First-principles data

When intermetallic ScMgZn (#194) is calculated with r²SCAN, the modulus of rigidity is 37.7 GPa, the elastic modulus is 94.9 GPa, the lateral contraction ratio ν is 0.26, the mass density is 3.87 g cm⁻³, the bulk modulus B is 65.2 GPa and the universal anisotropy index (5G_V/GR + KV/KR − 6) is 0.56.

We ran r²SCAN on intermetallic Sr3Zn4 (#63) and found that its minimum Zn–Zn interatomic distance is 2.64 angstrom and its shortest Sr–Zn distance is 3.19 angstrom.